First-principles data

According to CAM-B3LYP, gallium(III) sulfide (space group Cm) has a calculated widest gap in the density of states around EF of 5.248 eV and a calculated gap between the highest occupied and lowest unoccupied levels of 5.248 eV. As measured, Ga2S3 (α) has an optical gap of 3.42 eV (77 K).
At the SG4 level, ordered Hf0.5Ti0.5S2 (space group Imma) shows a Debye temperature derived from elastic moduli of 310.8 K.